Calculated properties

Formula & Symmetry & System & Functional & Result \\
\hline
BaCaF4 & P4/mmm & +3% biaxial strain in the (001) plane, other dimensions held & LDA & theoretical VBM–CBM gap 6.02 eV \\
RbZnCO$_{3}$F & P$\bar{6}$m2, #187 & - & LDA & E$_{form}$ -1.89 eV/atom \\